Simulation summary

1. Pt(CH2CHCH2)2(g) + 6 (CH3)2NNH2(g) → Pt(s) + 6 CH3NCH2(g) + 6 HCN(g) + 11 H2(g): rev-vdW-DF2 (remark: this method missed its lab check, putting depositions too far uphill) E_elec(products) − E_elec(reactants) 9.96 eV, thermodynamic driving force as ΔG of reaction at 200 °C, each gas at 1 bar -4.01 eV, thermodynamic driving force as ΔG of reaction at 300 °C, each gas at 1 bar -6.29 eV, thermodynamic driving force as ΔG of reaction at 400 °C, each gas at 1 bar -8.60 eV
2. α-Al2O3(0001) (hydroxylated, bridging OH: 15.3 nm⁻²), band of the O-H stretch of weakly hydrogen-bonded OH bonded to two Al (2 modes per cell) at the reacting site after the step O-H* + HfCl4 → O-HfCl3* + HCl, 1.4 nm² per periodic cell: r2SCAN+rVV10 (remark: such values missed their lab check in r2SCAN+rVV10; the product may have lower forms) intensity-weighted average harmonic wavenumber 3732 1/cm, harmonic frequency of the deuterated isotopologue (D replacing H) 2717 1/cm
3. amorphous In-Ga-Zn oxide (In:Ga:Zn = 1:3:2), O atom (neighbours Ga at 1.82 Å (which has 4 O), Ga at 1.88 Å (4 O), Zn at 1.96 Å (3 O); 2.97 Å from the defect) at an O vacancy (charge 0; the missing O was bonded to 1 In and 2 Zn; nearest metals Zn at 1.8 Å, In at 1.8 Å, Zn at 1.8 Å, In at 3.4 Å and In at 3.4 Å): LAK with a full core hole on r2SCAN geometries (remark: such values missed their lab check; a learned potential made the glass) defect-induced shift of the same atom's O K-edge onset -0.05 eV, O K-edge XAS centroid shift vs. the same atom in the defect-free structure 0.05 eV
4. amorphous InGaZnO_x (In/Ga/Zn molar ratio 4/1/1), In atom (bonded to 6 O; 3.90 Å from the defect) at an O vacancy holding one H (charge +1; as H on metal; the missing O was bonded to 4 In; nearest metals In at 2.1 Å, In at 2.3 Å, In at 2.5 Å, In at 2.6 Å and Ga at 3.3 Å): r2SCAN (remark: not checked against measurements; a learned potential made the glass; without the cell's charged background, about 0.2 eV higher per unit of positive charge; with the core hole its sign may differ) initial-state indium 1s core-electron binding energy minus its mean value in the film without defects 0.42 eV, defect-induced initial-state shift in the In 1s binding energy of the same atom 0.17 eV
5. wurtzite GaN (space group #186), (Mn_Ga–Mg_Ga) defect complex, charge 0, spin 3/2, about Cs symmetry, nucleus: Ga with 4 N at 1.93 to 2.01 Å, 3.18 Å from the atom with the most spin: DD-PBE0 on HSE06 geometries ⁶⁹Ga quadrupole coupling constant 18.7 MHz, spin density integrated over the atom's Voronoi cell 0.005 electrons
6. ordered Hf0.5Zr0.5O2 (space group #2), point defect Co_i, ordered phase of the alloy: DD-RSH-CAM shortest Co–O separation, defect charge +5 1.79 Å, shortest Co–O separation, defect charge +3 1.82 Å, shortest Co–O separation, defect charge +2 1.93 Å, shortest Co–O separation, defect charge +1 1.99 Å, shortest Co–O separation, defect charge 0 1.95 Å, shortest Co–O separation, defect charge -1 1.99 Å
7. polar orthorhombic (Pca21) HfO2 with Sr on 6.25% of the cation sites and compensating vacancies on 3.12% of the O sites, lattice-matched to the polar phase's (001) plane under +2% biaxial strain, own minimum-energy orientation, cation disorder from a single Hf30Sr2O62 SQS: r2SCAN (remark: not checked against measurements) short lattice constant of the pseudocubic cell 4.994 Å, median of the three pseudocubic lattice parameters 5.136 Å, longest pseudocubic lattice constant 5.379 Å
8. W(CH3)6* → W(CH3)5* + CH3* on silicon-terminated tetragonal WSi2(112) with 6.4 preadsorbed Cl/nm², slab cell with a surface area of 1.24 nm²: harmonic transition-state theory on RPBE//rev-vdW-DF2 (remark: the layer has a lower arrangement that the search missed; the surface itself rearranges; the layer rearranges into a higher form than its reference, and a lower one may exist; may include a further rebuilding of the surface; any barrier to entering the layer is left out; no saddle, as the path falls straight to the products; may be too fast, as any rise to the separated fragments isn't counted; further bonds break past the saddle) log10 of the reactive sticking coefficient at 300 °C, neglecting site blocking by the layer -16.1
9. amorphous Si3N4 bearing fluorine and NH in a rearranged geometry, one impact of a neutral 50 eV Ar atom, off-normal angle 30°, line of incidence missing H at 1.0 Å below the top by 1.59 Å and N at 1.8 Å below the top by 1.66 Å, substrate at 0 K, z measured downward from the highest host atom, z < 0 above: r2SCAN molecular dynamics (remark: the slab is thin for this impact; one trajectory, not a mean; a learned potential made the glass) instantaneous penetration depth of the projectile at 27.5 fs 1.22 Å, instantaneous penetration depth of the projectile at 28.8 fs 1.31 Å, instantaneous penetration depth of the projectile at 101.9 fs 1.93 Å, instantaneous penetration depth of the projectile at 247.8 fs 1.90 Å, instantaneous penetration depth of the projectile at 369.3 fs 2.09 Å, instantaneous penetration depth of the projectile at 531.3 fs 1.95 Å
10. GaAl3P4 (space group P-43m), Pd on Ga's site, an ordered alloy: r2SCAN with HSE06 band edges (remark: a charge may not be stable) q_max (stable charge states) 2 e
11. 4H-SiC, (Sc_Si–Sc_Si) defect complex, kk configuration on Si sites, total magnetic moment 0 μ_B for q = 0 and 1 μ_B for q = -1, metastable configuration for q = -1: HISS (remark: the spin is unsure; may be a broken-symmetry spin state; from an extrapolated curve; such barriers missed their lab check, and real ones can be far lower) E_b,p (classical, CC diagram, q = -1 before capture) 0.05 eV
12. aqueous SiF3-OSi(OH)3 + HF2⁻ reaction (Si–O cleavage, SiO2 cluster model), 2 extra explicit H2O, [etchant] = 1 M, associative pathway: PBE0-D3(BJ)/SMD//B3LYP-D4 (remark: this method missed its lab check; the change with temperature is unreliable) log10 of the pseudo-first-order Eyring rate constant per bond in s⁻¹ at 80 °C and 1 mol/L etchant 7.6